DFT results

Compound	Case	Method	Remark	pKa (25 °C)
the aqueous equilibrium [Ti(C3H3O4)2(OH)2(H2O)] ⇌ [Ti(C3H2O4)2(OH)(H2O)]⁻ + H2O + H⁺	ligand, in any protonation state: malonate	ωB97M-V/C-PCM//B3LYP-D4 with no outer waters and a literature proton hydration energy	the same calculation in ωB97M-V/SMD missed its lab check	-5.4